Simulation summary

Crystal, System, Method, Remark, Result
"gallium zinc oxide (amorphous, 1 Ga per 1 Zn)", "O atom (bonded to 1 Ga and 2 Zn at 1.79 to 1.99 Å), defect-free quenched configuration #4", r2SCAN with semicore states, "such values missed their lab check; a learned potential made the glass; the sign means little, as η is near 1", quadrupole coupling C_Q of ¹⁷O 5.12 MHz
non-crystalline In–Ga–Zn oxide with [In]:[Ga]:[Zn] = 3:1:1, "O atom (bonded to 3 In and 1 Zn; 3.01 Å from the defect) at an O vacancy with one H 2.7 Å away (charge -1; as H on metal; the missing O was bonded to 4 In; the metals nearest to the vacant site are In at 1.9 Å, In at 2.3 Å, In at 2.6 Å, In at 2.7 Å and In at 2.8 Å)", HSE06 on r2SCAN geometries, "such values missed their lab check; a learned potential made the glass; it may ionize in a larger cell; metals trap two of the electrons, and in HSE06 such forms are almost never as stable as charge +1; the sign means little, as η is near 1", quadrupole coupling C_Q of ¹⁷O 2.73 MHz
non-crystalline In–Ga–Zn oxide with [In]:[Ga]:[Zn] = 2:1:1, "O atom (bonded to 1 In and 2 Ga; 3.49 Å from the defect) at an O vacancy holding one H (charge -1; as H on metal; the missing O was bonded to 1 In, 1 Ga and 1 Zn; nearest metals Ga at 1.5 Å, In at 1.9 Å, Zn at 2.4 Å, Ga at 3.4 Å and Ga at 3.6 Å)", r2SCAN, "such values missed their lab check; a learned potential made the glass; it may ionize in a larger cell; metals trap two of the electrons, and in HSE06 such forms are almost never as stable as charge +1", quadrupole coupling C_Q of ¹⁷O 5.11 MHz; field-gradient asymmetry η 0.59
non-crystalline In–Ga–Zn oxide with [In]:[Ga]:[Zn] = 2:3:1, "O atom (bonded to 2 In, 1 Ga and 1 Zn; 3.36 Å from the defect) at an O vacancy (charge 0; the missing O was bonded to 1 In and 2 Ga; nearest metals Ga at 1.6 Å, In at 1.7 Å, Ga at 2.2 Å, Zn at 2.9 Å and In at 3.1 Å)", r2SCAN, "such values missed their lab check; a learned potential made the glass; the sign means little, as η is near 1", quadrupole coupling C_Q of ¹⁷O 2.01 MHz; field-gradient asymmetry η 0.93